LAK gives In6PNAs2Sb2 (Cm, no. 8) (remark: doubtful: it includes the strain energy of another functional's geometry) an energy of mixing from In3PAsSb and In3NAsSb in the Cm structure of 2.833 meV/atom.